Calculated properties

r2SCAN+D3(BJ)-ATM predicts that WPtAl in I-4m2, tetragonal has a density of states N(E) averaged over approximately E_F ± 0.4 eV of 0.443 states/eV per atom.
GGA-PBEsol predicts that a neutral P vacancy (4-fold site) in Ba3Cu4P4 in P-3m1 (33-atom cell) has a density of states N(E) averaged over approximately E_F ± 0.4 eV of 0.330 states/eV per atom.
vdW-DF gives CoNi2RuCu3 in Imm2, orthorhombic a density of states N(E) averaged over approximately E_F ± 0.4 eV of 1.131 states/eV per atom, a spin polarization near the Fermi level of -38.01 % and a maximum local spin moment of 1.637 μ_B.
r2SCAN+rVV10 predicts that ordered Mo0.5W0.5Se3 in Amm2, orthorhombic has a density of states N(E) averaged over approximately E_F ± 0.4 eV of 0.479 states/eV per atom, a Voigt–Reuss–Hill shear modulus of 26.54 GPa, an E_Hill of 65.03 GPa, an E_mix (ref. MoSe3 and WSe3, both Cmcm) of 1.694 meV per atom and a ν_H of 0.225.
r2SCAN meta-GGA gives Eu2O2S in P-3m1 a density of states N(E) averaged over approximately E_F ± 0.4 eV of 0.703 states/eV per atom, a spin polarization near the Fermi level of 98.20 % and a maximum local spin moment of 6.101 μ_B.
r2SCAN+D3(BJ) gives Te incorporated on the S sublattice (site 6 of 7) in Nb2W2S7Se in P1, triclinic (1 in 28) a density of states N(E) averaged over approximately E_F ± 0.4 eV of 0.454 states/eV per atom.
MS-PBEl predicts that a neutral Pd monovacancy (site 3 of 3) in Pd5Sn in Cmmm, orthorhombic (36-atom cell) has a density of states N(E) averaged over approximately E_F ± 0.4 eV of 0.746 states/eV per atom.
rev-vdW-DF2 predicts that a neutral Te monovacancy (site 2 of 6) in TiMoSeTe3 in P3m1, trigonal (36-atom cell) (remark: doubtful: the cell, or its vacuum, may be too small for this result) has a density of states N(E) averaged over approximately E_F ± 0.4 eV of 0.384 states/eV per atom.
BEEF-vdW gives Mn3TeO8 in C2/m, monoclinic (remark: not the ground state) a density of states N(E) averaged over approximately E_F ± 0.4 eV of 0.233 states/eV per atom, a spin polarization near the Fermi level of 60.51 % and a maximum local spin moment of 3.495 μ_B.
GGA-PBEsol gives La4Ag3Au in P4/mmm a density of states N(E) averaged over approximately E_F ± 0.4 eV of 1.032 states/eV per atom.
DFT-LDA predicts that Ba5V5O14 in P-3m1, trigonal has a density of states N(E) averaged over approximately E_F ± 0.4 eV of 0.428 states/eV per atom, a spin polarization near the Fermi level of 30.26 % and a maximum local spin moment of 1.569 μ_B.
TASK predicts that Ga substituting for W in WRh3 in P63/mmc (8.33% Ga) has a density of states N(E) averaged over approximately E_F ± 0.4 eV of 0.652 states/eV per atom.